Computed values

BaIn4Se7 (space group Pmn21) by r²SCAN → ΔEf -1.0 eV/atom
trigonal Rb2Ba3Ta2W2O15 (space group P-3m1, no. 164) by r²SCAN → ΔEf -2.9 eV/atom
TlTiVO5 (space group Pnma) by r²SCAN+U → ΔEf -2.4 eV/atom
rhombohedral PbGeTe2 (space group R3m, no. 160) by r²SCAN+rVV10 → ΔEf -0.2 eV/atom